First-principles data

ordered GaSb0.25As0.75 (P3m1), neutral Sb vacancy defect, 32 atoms per supercell / RPBE+D3 / theoretical E_LUMO − E_HOMO 0.000 eV
Be2SiGeAs4 (I-4) / PBE+D3(BJ) / hole effective mass (harmonic mean over directions) 0.183 m₀
WSSe (P-3m1), sheet, 1 layer / LDA+SOC (remark: doubtful) / electron affinity 3.68 eV
mohite (Cu2SnS3), (010) face, t_film = 5.7 Å / GGA-PBEsol / nearest-neighbor distance averaged over all atoms 2.268 angstrom / separation of the film's two opposite outermost atomic planes 4.238 angstrom / minimum interatomic distance 2.216 angstrom
ordered Mg0.5Cd0.5, (110) film, roughly 8 Å in thickness, outermost Cd sites occupied by Sc / GGA-PBEsol / work function 3.46 eV
(100)-oriented AgCu2Al3 surface (C2), t_film = 9.1 Å / optB88-vdW (remark: doubtful: it includes the strain energy of another functional's geometry) / γ_surf 0.66 J/m2
ZrTiGe2Si2 (C2) / revPBE / near-Fermi-level density of states (DOS, window half-width ≈ 0.4 eV) 0.345 states/eV per atom
CsKAg2TiTe4 (Pma2) / r²SCAN / E_f -0.85 eV atom⁻¹
HfTiVN3 (P3m1), (11-20) surface, 7.7 Å film / GGA-PBE (remark: doubtful) / theoretical bandgap energy 0.00 eV
LaYO3 (P-3m1), Cl-on-O substitution (next to 4 Y), 1 in every 18 substituted / MACE-MPA-0 (machine-learned potential) / substitution energy 3.50 eV
(010)-oriented InAl2P3 surface (Imm2), t_film = 17.8 Å / r²SCAN / electron affinity 4.47 eV
(100)-oriented CoAuPb4 surface (I422), t_film = 13.8 Å / GGA-PBEsol / theoretical bandgap energy 0.00 eV